a parallel bilayer of GaSe midway between AbbA BccB and AbbA CaaC stacking, sites lettered from the bottom, anions in capitals
functional: r²SCAN+rVV10
remark: not checked against measurements
total energy relative to the AbbA BccB-stacked bilayer: 13.75 meV per unit cell
distance from the top atomic plane of the lower layer to the bottom atomic plane of the upper layer: 3.427 Å

parallel bilayer of GaSe-type AlTe on InSe in AbbA CaaC stacking, registry given bottom first, anions in caps, strained to a shared lattice constant a
functional: rev-vdW-DF2
remark: not checked against measurements; sensitive to the choice of valence shells
total energy relative to the AbbA BccB-stacked bilayer: 0.97 meV per unit cell
distance from the top atomic plane of the lower layer to the bottom atomic plane of the upper layer: 3.222 Å

a parallel bilayer of InSe midway between AbbA BccB and AbbA CaaC stacking, at +4% biaxial strain, sites lettered from the bottom, anions in capitals
functional: DFT (LDA)
remark: not checked against measurements
total energy relative to the AbbA BccB-stacked bilayer: 30.15 meV per unit cell
distance from the top atomic plane of the lower layer to the bottom atomic plane of the upper layer: 2.940 Å